DFT results

r2SCAN meta-GGA gives MnPd4Au3 (I4/mmm) an elastic constant (C11) of 203 GPa, an elastic constant (C12) of 126 GPa, an elastic constant (C13) of 153 GPa, an elastic constant (C33) of 196 GPa, an elastic constant (C44) of 77.4 GPa and an elastic constant (C66) of 46.4 GPa.
r2SCAN shifted to the HSE06 gap predicts that PbTiO3 (P2/c) has a refractive index at long wavelengths of 2.07, an electronic permittivity of 4.30, a refractive index at 589 nm of 2.14, a birefringence at long wavelengths of 0.147, a birefringence at 589 nm of 0.162 and a Abbe number of 24. As measured, PbTiO3 (P4mm) has an electronic permittivity of 7 (300 K). As measured, PbTiO3 (tetragonal, P4mm) has a refractive index of 2.75 (at 589 nm).
r2SCAN meta-GGA predicts that Nb2Pd9Zn (P4/mmm) has a resistivity times mean free path along worst axis of 77.4 ×10⁻¹⁶ Ω m².
r2SCAN meta-GGA predicts that Mo5GeB2 (I4/mcm) has a field gradient Vzz (Ge) of 4.16 ×10²¹ V/m², a field gradient's asymmetry (Ge) of 0.00, a quadrupole coupling size (Ge) of 19.7 MHz, a highest NQR line (Ge) of 3.29 MHz, a field gradient Vzz (B) of 0.62 ×10²¹ V/m² and a field gradient's asymmetry (B) of 0.18.
r2SCAN meta-GGA predicts that Hf2As2TeS (Imm2) has an electrons per atom (filled shells, Hf 5d) of 3.0, an electrons per atom (filled shells, As 4s) of 1.6, a band centre from the Fermi level (filled shells, As 4s) of -10.90 eV, an electrons per atom (filled shells, As 4p) of 3.5, a band centre from the Fermi level (filled shells, As 4p) of -3.05 eV and an electrons per atom (filled shells, Te 5s) of 1.7.
r2SCAN meta-GGA predicts that Nb3P (P42/n) has a plasma frequency of 1.99 eV, a rms Fermi velocity of 1.98 ×10⁵ m/s, a resistivity times mean free path of 26.7 ×10⁻¹⁶ Ω m², a lowest plasma frequency of 1.96 eV, a highest plasma frequency of 2.05 eV and a resistivity times mean free path along best axis of 26.4 ×10⁻¹⁶ Ω m².
r2SCAN meta-GGA gives Pd2CuK3F9 (C2/m) a volume of 14.7 Å³/atom.
r2SCAN meta-GGA predicts that Ba2SrCaAu (P4/mmm) has an absorption of a small sphere in water (400 to 700 nm) of 67 μm²/μm³ and an absorption of a small sphere in water (700 to 1350 nm) of 6.3 μm²/μm³.